{"compound": "Zr-alloyed SrTiO3 perovskite with 1 Zr on the Ti sublattice per 4 formula units", "system": "(001) film at +3% biaxial strain, space group P1, pseudocubic axes a ≤ b, single domain at 0 K and fixed strain", "method": "PBEsol", "remark": "the same calculation in r2SCAN+rVV10 missed its lab check; a very soft mode makes the permittivity uncertain normal to the film; for one orientation of the dopants; the cell is polar, so this may be a frozen ferroelectric's response; omits the quantum motion that keeps real SrTiO3 non-polar", "lowest principal static dielectric constant": 43.1, "intermediate principal static dielectric constant": 62.4, "largest principal zero-frequency dielectric constant": 124}
{"compound": "aluminum", "space_group": "No. 225", "system": "isolated [110] wire in vacuum, 1 nm in diameter,, 14 atoms per repeat", "method": "PBEsol on rescaled r2SCAN geometries", "remark": "this method missed its lab check on elements' work functions", "electron work function [eV]": 4.04}
{"compound": "amorphous In-Ga-Zn-O (In:Ga:Zn = 4:2:3)", "system": "O atom (bonded to 3 In and 1 Zn at 1.92 to 2.22 Å), defect-free, quenched sample 5", "method": "HSE06 on r2SCAN geometries", "remark": "such values missed their lab check; a learned potential made the glass", "nuclear quadrupole coupling constant C_Q of ¹⁷O [MHz]": 2.45}
{"compound": "N,N'-dimethylacetamidinate (Me-amd) adlayer on Al/Co-terminated CoAl(110)", "system": "1.6 nm² cell, Me-amd: N,N'-dimethylacetamidinate", "method": "optB88-vdW//rev-vdW-DF2", "remark": "not checked against measurements; the program warned about an electronic state", "ΔEf per adsorbate at θ = 1.3 nm⁻² (ref. CH4(g), NH3(g), H2(g)) [eV]": 2.72}
{"compound": "bixbyite indium oxide", "space_group": "No. 206", "system": "boron at the oxygen position", "method": "r²SCAN", "net atomic charge of B from Bader analysis, defect charge state +5 [e]": 2.41, "net atomic charge of B from Bader analysis, defect charge state +4 [e]": 2.41, "net atomic charge of B from Bader analysis, defect charge state +3 [e]": 2.41}
{"compound": "gaseous MoCl(CO)5", "system": "name: pentacarbonylchloromolybdenum", "method": "ωB97M-V without VV10//ωB97X-D3(BJ)", "remark": "not checked against measurements", "isotropic static electronic polarizability [Å^3]": 20.5}
{"compound": "amorphous In-Ga-Zn-O (In:Ga:Zn = 10:1:1)", "system": "O atom (bonded to 3 In and 1 Ga at 2.00 to 2.30 Å), defect-free, quenched sample 3", "method": "HSE06 on r2SCAN geometries", "remark": "such values missed their lab check; a learned potential made the glass; the sign means little, as η is near 1", "nuclear quadrupole coupling constant C_Q of ¹⁷O [MHz]": -1.03}
{"compound": "chlorinated monoclinic HfO2(-111), with 2.3 terminal Cl and 6.9 bridging Cl per nm²", "system": "MoOCl4 adsorbed, 1.31 nm² cell, gas at 10 Pa", "method": "transition-state theory on optB88-vdW//r2SCAN+rVV10", "remark": "not checked against measurements; includes the strain of a crowded layer", "log10 of the equilibrium fractional coverage by the intact molecule at 250 °C, ignoring reactions": -6.9}
{"compound": "an intermediate of the gas-phase silylation IrCl(CO)3 + SiH4 → Ir(SiH3)(CO)3 + HCl", "system": "singlet, whose only reacting bonds are the old Ir-Cl and the new Ir-Si", "method": "ωB97X-D3(BJ)", "entropy with respect to the infinitely separated reactants (298 K, 1 bar) [J/(mol K)]": -138.3, "r(Ir–H) for the extra bond linking the two reactants [Å]": 1.61, "Ir-H Mayer bond order (extra bond between the reactants)": 0.77, "sum of Hirshfeld charges on the atoms of the first reactant [e]": 0.11}
{"compound": "amorphous In-Ga-Zn-O (In:Ga:Zn = 4:1:1)", "system": "O atom (neighbours Ga at 1.79 Å (which has 4 O), In at 2.09 Å (5 O), In at 2.10 Å (6 O)), defect-free, quenched sample 2, 1 eV broadening, energy scale calibrated to ZnO's measured peak", "method": "r2SCAN with a full core hole", "remark": "such values missed their lab check; a learned potential made the glass", "oxygen K-edge XAS onset (0.25 Mb cross-section threshold) [eV]": 532.15, "centroid energy of the O K-edge absorption spectrum between 528 and 548 eV [eV]": 538.85, "location of the 1st of 3 maxima in the O K-edge absorption cross-section [eV]": 534.0, "energy of the 2nd of 3 peaks in the O K-edge XANES [eV]": 539.1, "energy position of peak 3 of 3 in the O K-edge absorption spectrum [eV]": 544.2}
{"compound": "bixbyite (Ia-3) Y2O3 with a hydroxylated (111) face carrying bridging OH at an areal density of 3.1 nm⁻²", "system": "C atom (in C6H6N; bonded to H and 2 C, and to Y of the surface; one of 2 alike) of the adsorbed product of the step OH* + aniline → NHPh* + H2O, coverage 0.52 per nm²", "method": "HSE06 ΔSCF on r2SCAN+rVV10 geometries", "remark": "not checked against measurements; the product may have lower forms", "core-level C 1s binding-energy shift (relative to C bonded to H and 2 C in gaseous aniline, 1.39 and 1.40 Å from its heavy neighbours) [eV]": -1.54}
{"compound": "α-cristobalite SiO2(101) with 4.9 Q³ silanols/nm²", "system": "N atom (in C6H15HfN2; bonded to 2 C and Hf) of the adsorbed product of the step O-Hf(NEtMe)3* → O-Hf(NEtMe)(NMeCHMe)* + HNEtMe (earlier: Hf(NEtMe)4 binds at O-H and loses NEtMe as HNEtMe), coverage 0.61 per nm²", "method": "PBEsol ΔSCF on r2SCAN+rVV10 geometries", "remark": "its lab check passed, but had no case like this; the product may have lower forms", "N 1s core ionization energy (relative to the vacuum level of the surface with no adsorbate, calibrated using one experimental peak) [eV]": 402.74}
{"compound": "IGZO", "space_group": "No. 10", "system": "nitrogen at the oxygen position next to tungsten at the indium position, Ga and Zn ordered in rows, charge +2, Cs symmetry", "method": "PBEsol at r2SCAN's lattice", "bond length r(N–W) in the defect centre [Å]": 1.816}
{"compound": "beta-silicon nitride", "system": "vacancy on the nitrogen sublattice, charge +2, spin 1/2, on the N site with 3 Si at a mean 1.73 Å, about Cs symmetry, nucleus: N with 3 Si at 1.68 to 1.76 Å, 3.79 Å from the atom with the most spin, mean of 2 alike", "method": "PBEsol on HSE06 geometries", "remark": "this charge is never the stable one", "¹⁴N isotropic hyperfine coupling constant [MHz]": 3.32, "b(¹⁴N) in A∥ = a + 2b [MHz]": 1.10, "e²Qq/h (¹⁴N) [MHz]": -2.03, "atomic spin population (Voronoi partitioning) [electrons]": 0.021}
{"compound": "CH3CH2CH adsorbed on Al-terminated γ-TiAl(110)", "method": "rev-vdW-DF2", "sum of net atomic Bader charges over the adsorbate [e]": -1.46, "work-function difference between the surface with and without the adsorbate, one adsorbate per 1.37 nm² [eV]": -0.32, "highest harmonic vibrational frequency of the adsorbate [cm^-1]": 3005}
{"compound": "pristine (010) facet of Pnma NiSi (smallest lattice constant b)", "system": "C atom (bonded to O and Co, and to Si of the surface) of intact adsorbed CoCp(CO)2, coverage 0.89 per nm²", "method": "RPBE ΔSCF on r2SCAN+rVV10 geometries", "remark": "not checked against measurements; the thin slab distorts; the surface is metastable, as it has a lower form; partly dissociated, with a bond stretched by over 18%; a bond of the surface opens", "C 1s binding energy shift vs. C bound to O and Co in gaseous CpCo(CO)2 (adsorbate-free surface's work function added) [eV]": -2.62}